DFT results

Task: estimate the r2SCAN+U result for CoMnCrO4 (space group P4122).
Answer: shear modulus 70.5 GPa, Young's modulus 187 GPa, Poisson ratio 0.33, density 5.16 g/cm³, hydrostatic bulk modulus 183 GPa and universal anisotropy index 0.70